Compound; Space group; Case; Method; Remark; Result
CaPtSn; Pnma; r2SCAN-optimized geometry with lattice parameters b < a < c; hybrid DFT (HSE06); -; Sharvin conductance per unit area through the (111) plane 0.381 ×10¹⁵ S/m²
CaRh2Ge2; I4/mmm; DFT-r2SCAN optimised crystal structure; DFT (r2SCAN); -; "Sharvin conductance per unit area through the (001) plane 0.481 ×10¹⁵ S/m²; Sharvin conductance per unit area through the (100) plane 0.367 ×10¹⁵ S/m²; Sharvin conductance per unit area through the (110) plane 0.367 ×10¹⁵ S/m²; Sharvin conductance per unit area through the (101) plane 0.391 ×10¹⁵ S/m²; Sharvin conductance per unit area through the (111) plane 0.375 ×10¹⁵ S/m²"
Ta3Ru5B2; P4/mbm; DFT-r2SCAN optimised crystal structure; r2SCAN with spin–orbit coupling; -; "Sharvin conductance per unit area through the (001) plane 0.342 ×10¹⁵ S/m²; Sharvin conductance per unit area through the (100) plane 0.0516 ×10¹⁵ S/m²; Sharvin conductance per unit area through the (110) plane 0.0572 ×10¹⁵ S/m²; Sharvin conductance per unit area through the (101) plane 0.326 ×10¹⁵ S/m²; Sharvin conductance per unit area through the (111) plane 0.312 ×10¹⁵ S/m²"
tungsten aluminum boride MAB phase; -; -; TASK; not checked against measurements; "Sharvin conductance per unit area through the (111) plane 0.365 ×10¹⁵ S/m²; mean ballistic G/A, averaged over all planes 0.316 ×10¹⁵ S/m²"
D0a NbNi3; -; r2SCAN cell and atomic positions, with b > c > a; DFT-PBEsol; -; Sharvin conductance per unit area through the (111) plane 0.564 ×10¹⁵ S/m²
IrCuAl2; Cmme; r2SCAN cell and atomic positions, with b > c > a; DFT (r2SCAN); -; Sharvin conductance per unit area through the (111) plane 0.105 ×10¹⁵ S/m²
LaPdSb; P63/mmc; DFT-r2SCAN optimised crystal structure; DFT (r2SCAN); "without dispersion, so weakly bound layers or chains may lie too far apart; its Fermi surface is small, so slight doping could change this greatly"; "Sharvin conductance per unit area through the (0001) plane 0.0295 ×10¹⁵ S/m²; Sharvin conductance per unit area through the (10-10) plane 0.0577 ×10¹⁵ S/m²; Sharvin conductance per unit area through the (11-20) plane 0.0578 ×10¹⁵ S/m²; Sharvin conductance per unit area through the (10-11) plane 0.0539 ×10¹⁵ S/m²"
full-Heusler LiIrGa2; -; -; LAK; not checked against measurements; "Sharvin conductance per unit area through the (001) plane 0.893 ×10¹⁵ S/m²; Sharvin conductance per unit area through the (110) plane 0.882 ×10¹⁵ S/m²; Sharvin conductance per unit area through the (111) plane 0.886 ×10¹⁵ S/m²; mean ballistic G/A, averaged over all planes 0.889 ×10¹⁵ S/m²"
D03 Cu3Al; -; -; r2SCAN with spin–orbit coupling; "not checked against measurements; the lattice has imaginary phonons at 295 K in one or more functionals"; "Sharvin conductance per unit area through the (001) plane 1.03 ×10¹⁵ S/m²; Sharvin conductance per unit area through the (110) plane 1.02 ×10¹⁵ S/m²; Sharvin conductance per unit area through the (111) plane 1.08 ×10¹⁵ S/m²; mean ballistic G/A, averaged over all planes 1.05 ×10¹⁵ S/m²"
B2 PdBe; Pm-3m; -; TASK; "not checked against measurements; the lattice has imaginary phonons at 295 K in one or more functionals"; "Sharvin conductance per unit area through the (001) plane 0.955 ×10¹⁵ S/m²; Sharvin conductance per unit area through the (110) plane 0.966 ×10¹⁵ S/m²; Sharvin conductance per unit area through the (111) plane 1.01 ×10¹⁵ S/m²; mean ballistic G/A, averaged over all planes 0.981 ×10¹⁵ S/m²"
TaNiB2; Pnma; r2SCAN-optimized geometry with lattice parameters b < a < c; DFT-PBEsol; -; Sharvin conductance per unit area through the (111) plane 0.345 ×10¹⁵ S/m²
AlTi4N3; P63/mmc; r2SCAN structure; DFT-PBEsol; -; "Sharvin conductance per unit area through the (0001) plane 0.127 ×10¹⁵ S/m²; Sharvin conductance per unit area through the (10-10) plane 0.130 ×10¹⁵ S/m²; Sharvin conductance per unit area through the (11-20) plane 0.130 ×10¹⁵ S/m²; Sharvin conductance per unit area through the (10-11) plane 0.130 ×10¹⁵ S/m²"
NiAsSe; P213; DFT-r2SCAN optimised crystal structure; DFT (r2SCAN); -; "Sharvin conductance per unit area through the (001) plane 0.489 ×10¹⁵ S/m²; Sharvin conductance per unit area through the (110) plane 0.443 ×10¹⁵ S/m²; Sharvin conductance per unit area through the (111) plane 0.452 ×10¹⁵ S/m²"
NbPt3; Pmmn; r2SCAN structure, axes a < c < b; DFT-PBEsol; -; Sharvin conductance per unit area through the (111) plane 0.512 ×10¹⁵ S/m²
Zr2Ni2Sn; P4/mbm; DFT-r2SCAN optimised crystal structure; DFT (r2SCAN); -; "Sharvin conductance per unit area through the (001) plane 0.716 ×10¹⁵ S/m²; Sharvin conductance per unit area through the (100) plane 0.281 ×10¹⁵ S/m²; Sharvin conductance per unit area through the (110) plane 0.268 ×10¹⁵ S/m²; Sharvin conductance per unit area through the (101) plane 0.656 ×10¹⁵ S/m²; Sharvin conductance per unit area through the (111) plane 0.610 ×10¹⁵ S/m²"
trinickel silicide (Ni3Si); Pm-3m; DFT-r2SCAN optimised crystal structure; LAK; -; "Sharvin conductance per unit area through the (001) plane 0.313 ×10¹⁵ S/m²; Sharvin conductance per unit area through the (110) plane 0.348 ×10¹⁵ S/m²; Sharvin conductance per unit area through the (111) plane 0.351 ×10¹⁵ S/m²"